First-principles data

Rh(111) (clean), band of the in-plane vibration of H bonded to three Rh (the higher in wavenumber of 2 such; one mode per cell) at the reacting site before the step F* + H* → HF (earlier: HF dissociates at a bond to H), A_cell = 1.0 nm²
functional: PBEsol
remark: not checked against measurements
I_IR per cell (E ⊥ surface): 0.0 km/mol

clean c-TaN(100) with a distorted structure, C atom (bonded to 3 H and Al) of intact adsorbed AlMe2Cl, adsorption density 0.65 nm⁻²
functional: RPBE ΔSCF on r²SCAN+rVV10 geometries
remark: not checked against measurements; the thin slab distorts; the surface is metastable, as it has a lower form; the slab is probably too thin, so it may be 0.4 eV off; the hole is probably overscreened in this small cell
vacuum-referenced C 1s BE shift (adsorbate-free substrate's work function added) from the vapor-phase Me2AlCl value for C with bonds to 3 H and Al: -2.07 eV

hexagonal lanthanum oxide (P-3m1), silicon-hafnium pair (Si_La–Hf_La), charge +2, at a 4-fold site of O, C1 but nearly Cs symmetry, local vibrational mode: the highest of 4 found about its light atoms, mainly a stretch of O-Si
functional: HSE06 at r²SCAN's lattice
remark: its lab check passed, but had no case like this
harmonic wavenumber: 891 cm⁻¹

CoH(PF3)4* → CoH(PF3)3* + PF3* on I-precovered, Si-terminated CoSi2(111) (4.7 I/nm²), lateral cell area: 1.49 nm²
functional: harmonic transition-state theory on rev-vdW-DF2
remark: this method missed its lab check on clean surfaces' barriers; only an estimate, as no saddle converged; may be too fast, as any rise to the separated fragments isn't counted
200 °C forward rate constant, log10(k/s⁻¹): -6.0
300 °C forward rate constant, log10(k/s⁻¹): -2.5
400 °C forward rate constant, log10(k/s⁻¹): 0.0
common logarithm of the reaction probability per surface collision from the gas phase at 300 °C, layer blocking not included: -16.4

baddeleyite-type hafnium oxide, hydrogen-tungsten pair (H_i–W_Hf), spin magnetic moments of 2 and 1 μB in charge states +1 and 0, respectively, metastable in charge state +1
functional: HSE06
remark: a lower electronic state was found; the carrier changes its orbital on the way; one vibration describes it poorly; such barriers missed their lab check, and real ones can be far lower
activation barrier for capture of an electron at charge +1, Marcus model: 0.01 eV

alpha-Al2O3 (R-3c), La on Al's site next to a vacancy of O, charge +1, spin 1/2, about C1 symmetry, nucleus: Al with 5 O at 1.78 to 2.00 Å, 2.94 Å from the atom with the most spin
functional: PBEsol on HSE06 geometries
Voronoi atomic spin population ρ: 0.152 electrons

indium gallium oxide (amorphous, 2 In per 1 Ga), Ga atom (bonded to 4 O; 3.23 Å from the defect) at an O vacancy (charge +2; the missing O was bonded to 1 In and 2 Ga; nearest metals Ga at 2.1 Å, Ga at 2.2 Å, In at 2.3 Å, Ga at 3.2 Å and In at 3.5 Å)
functional: LAK on r²SCAN geometries
remark: such values missed their lab check; a learned potential made the glass
⁷¹Ga NMR quadrupolar coupling parameter C_Q: 18.3 MHz

NbHCl4 + AlH3 → NbH2Cl3 + AlH2Cl (gas-phase ligand exchange)
functional: ωB97X-D3(BJ)
interatomic distance R(Nb-H) of the newly created bond in the first product: 1.72 angstrom
Mayer bond order (MBO) of the newly formed Nb–H bond in the first product: 0.94
q_Nb (Hirshfeld, product 1): 0.67 e
r(Al–Cl) for the bond formed in the second product: 2.10 angstrom
Mayer bond order of the new Al-Cl bond in the second product: 1.18
Hirshfeld charge on Al in the second product: 0.52 e

Cu substituted for Mo at the coincidence interface of tetragonal MoSi2(110) and the Si-terminated 3C-SiC(111) surface, one solute per 0.71 nm² of interface, lattice-matched at 4:9 surface cells with a 0.1° twist, mismatch strain of -2% and -2.3% taken up by SiC
functional: RPBE
remark: the same calculation in r2SCAN missed its lab check; an idealized interface, with no sites tried inside the SiC
ΔW_sep per solute atom (Rice-Wang), solute on the MoSi2 fracture surface, negative for embrittlement: -0.82 eV

alpha-quartz germanium dioxide, yttrium-aluminum pair (Y_Ge–Al_Ge), ground-state structure at each charge state q
functional: r2SCAN
remark: not checked against measurements
algebraically smallest eigenvalue of P_ij, the elastic dipole tensor, in the 0 charge state (positive if the crystal expands): -10.0 eV
intermediate eigenvalue of the elastic dipole tensor in charge state 0 (positive for lattice expansion): 7.2 eV
P_1 in the 0 charge state (elastic dipole principal values ordered P_1 ≥ P_2 ≥ P_3, positive for dilatation of the crystal): 12.0 eV

(101)-oriented alpha-cristobalite SiO2 with a silanol number of 4.9 OH/nm2 (all single silanols), reaction O-H* + Al(NMe2)3 → O-Al(NMe2)2* + HNMe2 (first ligand exchange), lateral cell size 1.63 nm²
functional: RPBE//r²SCAN+rVV10
remark: r2SCAN+rVV10 missed its lab check on barriers; no saddle was found; the barrier from the intact adsorbed state is unknown; the path ends above the lowest product, and the step's own rise may be far lower
overall barrier height including desorption, max(E_j − E_i) over all states i and later states j: 1.00 eV

CH3CH2OH* → CH3CHOH* + H* on Mo(110) precovered with 2.9 (CH3)3CN/nm², lateral cell area: 1.75 nm²
functional: rev-vdW-DF2
remark: this method missed its lab check on clean surfaces' barriers; any barrier to entering the layer is left out
transition-state energy referenced to the vapour-phase reactant: 0.11 eV

aqueous conversion of [MoO(SO4)(OH)(H2O)3] (distorted octahedral, doublet, ligand bound by 1 sulfuryl O) to [MoO(SO4)(OH)(H2O)2] (octahedral, doublet, ligand bound by 2 sulfuryl O), balanced by liquid water; ligand, in any protonation state: sulfate
functional: r²SCAN-D4/SMD//B3LYP-D4 with no outer waters
remark: not checked against measurements
change in standard Gibbs free energy at 25 °C: 5.0 kJ/mol

indium gallium oxide (amorphous, 1 In per 5 Ga), O atom (neighbours Ga at 1.88 Å (which has 4 O), Ga at 1.98 Å (5 O), Ga at 2.18 Å (5 O)), defect-free, melt-quenched sample 4, broadened by 1 eV, energy scale aligned to the experimental peak of ZnO
functional: r²SCAN with a full core hole
remark: such values missed their lab check; a learned potential made the glass
oxygen K-edge XAS onset (0.25 Mb cross-section threshold): 532.07 eV
center of mass of the O K-edge XAS spectrum between 528 and 548 eV: 538.23 eV
O K-edge NEXAFS peak position (1st of 2): 534.2 eV
O K-edge photoabsorption peak location (no. 2 of 2): 539.9 eV

a-InGaZnO (In:Ga:Zn = 1:2:1), O atom (bonded to 2 Ga and 1 Zn; 3.84 Å from the defect) at an O vacancy (charge +2; the missing O was bonded to 2 In, 1 Ga and 1 Zn; nearest metals Ga at 2.1 Å, In at 2.3 Å, Zn at 2.6 Å, In at 3.1 Å and Zn at 3.3 Å)
functional: HSE06 on r²SCAN geometries
remark: such values missed their lab check; a learned potential made the glass; the sign means little, as η is near 1
¹⁷O NMR quadrupolar coupling parameter C_Q: -5.01 MHz

gas-phase dissociative electron attachment e⁻ + GaMe3(thf) → GaMe3⁻ + THF, thf: tetrahydrofuran
functional: PBE0-D3(BJ)//ωB97X-D3(BJ)
remark: not checked against measurements
0 K thermochemical limit for the reaction: 0.69 eV